- CoGa2GeO6 [#15]: HSE calculated E_gap 2.7 eV